derived from the RPA on formation and cohesion (on PBEsol's orbitals) predicts that L10 GaTi in P4/mmm has an energy of formation of the compound per atom of gallium at the RPA level of -1.03 eV.